DFT results

| Formula | Space group | System | Theory | Remark | Hole mass (harmonic mean over directions) [m_e] |
|---|---|---|---|---|---|
| Al₄Se₄BrClI₂ | P1 | constrained to the Al₄Te₄BrClI₂ lattice | vdW-DF2 | doubtful | 1.158 |
| C₂H₄N₂NiSe₄ | P2₁/c | constrained to the C₂H₄N₂NiS₄ lattice | rVV10 | doubtful | 3.572 |
| CB₄Cl₆O | R3m | under an applied pressure of 1.5 GPa | HSE06+D3 | doubtful | 6.851 |
| Rb₂SrCdBi₂ | P-4m2 | - | r²SCAN | doubtful | 0.661 |